Computed values

DFT-r2SCAN gives Co on the Pd site (site 1 of 4) in Pd<sub>20</sub>Te<sub>7</sub> [R-3, rhombohedral] (1-in-20 replacement) a cell length a of 11.91 Å, a cell parameter along the c axis of 11.28 Å, a doped-site bond distance d<sub>avg</sub>, averaged over the 10 nearest neighbours of 2.738 Å and an atomic volume change ΔΩ/Ω<sub>0</sub> of -0.543 %.
DFT-r2SCAN gives Fe on the Si site in petedunnite (CaZnSi<sub>2</sub>O<sub>6</sub>) (1-in-8 replacement) a cell length a of 9.882 Å, a cell length b of 8.905 Å, a cell parameter along the c axis of 5.306 Å, a doped-site bond distance d<sub>avg</sub>, averaged over the 4 nearest neighbours of 1.788 Å and an atomic volume change ΔΩ/Ω<sub>0</sub> of 1.199 %.
DFT-r2SCAN predicts that Ag on the Rh site in RhAl<sub>5</sub> [I4/mcm, tetragonal] (x_Ag = 12.5%) has a cell length a of 6.401 Å, a cell parameter along the c axis of 9.718 Å, a doped-site bond distance d<sub>avg</sub>, averaged over the 10 nearest neighbours of 2.675 Å and an atomic volume change ΔΩ/Ω<sub>0</sub> of 0.954 %.
DFT-r2SCAN gives Au<sub>5</sub>Ag<sub>6</sub>Zn [Immm, orthorhombic] a cell length a of 4.033 Å, a cell length b of 8.394 Å, a cell parameter along the c axis of 12.14 Å, a crystallographic density D<sub>x</sub> of 13.72 g/cm³, a mean nearest-neighbour distance of 2.838 Å and a shortest nearest-neighbor distance of 2.771 Å.